Computed values

Task: estimate the r2SCAN result for Co₅Al₃ (space group Cmmm, No. 65).
Answer: cell volume per atom 11.4 Å^3/atom

Q: What does r2SCAN+rVV10 give for Li₄GeTeSe₃ (space group Pmn2₁, No. 31)?
A: The cell volume per atom is 23.8 Å^3/atom.